Computed values

At the r2SCAN with independent particles and HSE06's gap, at long wavelengths level, Sr2Ca2Bi2O (I4/mmm) (gap: HSE06, wavelength: 248, thickness: 500) shows a long-wavelength refractive index (IPA) of 2.86 and a static birefringence Δn (IPA) of 0.097.